Simulation summary

crystal, space group, functional, result
Nb3V3Rh2, Pmm2, r2SCAN, colour CIELAB (L*) 86; colour CIELAB (a*) -1; colour CIELAB (b*) 5; colour CIELAB (C*) 5
C7H6ClNO3S, P21/c, r²SCAN+rVV10, computed least direct gap 1.94 eV